DFT results

PaCe3K3Se8 in R-3m | r2SCAN+rVV10 | E(VB) − E(VB−1) in the spin channel of the valence-band maximum: 0.22 eV | energy offset to the valence-band maximum of the other spin channel: 1.87 eV
Ir4ZrY2Ge3 in P-4m2 | DFT-r2SCAN | average partial charge on yttrium by Bader partitioning: 1.81 e | average partial charge on zirconium by Bader partitioning: 1.59 e | average partial charge on iridium by Bader partitioning: -1.35 e | average partial charge on germanium by Bader partitioning: 0.06 e
In3Ni2Ti3 in P-62m | DFT-r2SCAN | reflectivity (450 nm): 47 % | reflectivity (550 nm): 53 % | reflectivity (633 nm): 55 % | reflectivity (650 nm): 57 %
Ti4MnCo3 in P4/mmm | DFT-r2SCAN | saturation magnetic polarisation J_s: 0.23 T | degree of spin polarisation at the Fermi energy: 52 %
Ti4Nb3Sn in P4/mmm | DFT-r2SCAN | ΔH_f: -0.13 eV atom⁻¹
Pt5RhY6 in Immm | DFT-r2SCAN | ΔH_f: -1.21 eV atom⁻¹
InRuLa4 in F-43m | DFT-r2SCAN | ruthenium electric field gradient (V_zz): 7.12 ×10²¹ V/m² | EFG asymmetry (Ru): 0.00 | modulus of the ruthenium nuclear quadrupole coupling e²Qq/h: 79.2 MHz | highest Ru NQR frequency: 23.8 MHz | indium electric field gradient (V_zz): 7.00 ×10²¹ V/m² | EFG asymmetry (In): 0.00
Al6GaMg in Amm2 | DFT-r2SCAN | abs. cross section per particle volume (small sphere in water, 400–700 nm): 2.9 μm²/μm³ | abs. cross section per particle volume (small sphere in water, 700–1350 nm): 1.1 μm²/μm³
PtRh6Mn in P4/mmm | DFT-r2SCAN | volume: 13.9 Å³/atom
Sn2In8Mg in P4/mmm | DFT-r2SCAN | reflectivity (450 nm): 88 % | reflectivity (550 nm): 87 % | reflectivity (633 nm): 86 % | reflectivity (650 nm): 87 %
Zn4Cu3Pt2 in C2/m | DFT-r2SCAN | average partial charge on platinum by Bader partitioning: -0.98 e | average partial charge on copper by Bader partitioning: 0.09 e | average partial charge on zinc by Bader partitioning: 0.42 e
Sn2InTl2Cl7 in Imm2 | r2SCAN+rVV10 | tin electric field gradient (V_zz): -13.7 ×10²¹ V/m² | EFG asymmetry (Sn): 0.26
Ir3Y7 in P63mc | DFT-r2SCAN | Y-4d N(E_F) per eV per Y atom: 0.65 | Ir-5d N(E_F) per eV per Ir atom: 0.15
Ti2PdSe6 in C2/m | r2SCAN+rVV10 | interband part of Im ε(ω) at a photon energy of 0.5 eV: 19 | interband part of Im ε(ω) at a photon energy of 0.75 eV: 12 | interband part of Im ε(ω) at a photon energy of 1 eV: 13 | interband part of Im ε(ω) at a photon energy of 1.25 eV: 9.4 | interband part of Im ε(ω) at a photon energy of 1.5 eV: 6.6 | interband part of Im ε(ω) at a photon energy of 2 eV: 8.2
C11H8BrNO3 in P-1 | r2SCAN+rVV10 | DOS effective mass m_d* of the conduction band: 8.5 m_0 | conduction band effective density of states N_c at 300 K: 6.2e+20 per cm³ | energy distance from the lowest conduction band to the next: 0.11 eV | m*_DOS,h: 18 m_0 | hole effective density of states (Nv) at 300 K: 1.9e+21 per cm³ | VB1–VB2 splitting: 0.11 eV
InZnNi4 in C2/m | DFT-r2SCAN | modulus of the indium nuclear quadrupole coupling e²Qq/h: 99.3 MHz | highest In NQR frequency: 15.2 MHz